DFT results

Si₂GeN₄ [P2₁/m], substitutional sulfur impurity at the nitrogen site (site 4 of 4), 1 in 16 / DFT-LDA / net spin magnetic moment per cell 0.944 Bohr magnetons / maximum site-projected spin moment 0.279 Bohr magnetons
Hf₂TiC₃ [P-3m1] / DFT (PBEsol) / lowest q = 0 optical phonon frequency ν_opt (minus sign if imaginary) 124.5 1/cm
rock salt ScN(001) surface, 18.1 Å film / optB88-vdW / electron work function 3.6 eV
zinc blende AlP [F-43m] / HSE06 hybrid DFT / computed bandgap energy 2.3 eV; vs measured: band gap = 2.5 eV (0 K)
PtPdSi [I-4m2], neutral silicon antisite on the platinum site, under +3% of biaxial strain in the (001) plane, 24-atom cell / DFT (PBE) / density of states N(E) averaged over approximately E_F ± 0.4 eV 0.428 states/eV per atom
ordered MgS₀.₅Se₀.₅(11-20) surface [R3m], 4.1 Å film / DFT (PBE) / average nearest-neighbour interatomic distance 2.409 Å / separation of the film's two opposite outermost atomic planes 2.557 Å / closest atom–atom distance 2.375 Å
NbWSe₄ [P-6m2], neutral tungsten vacancy defect, 24-atom cell, from the pure elements / r2SCAN+rVV10 / formation energy E_f 4.8 eV
IrCoCu2Al4 [Cmm2], neutral Al-on-Co antisite, 32-atom cell / r2SCAN meta-GGA / density of states N(E) averaged over approximately E_F ± 0.4 eV 0.264 states/eV per atom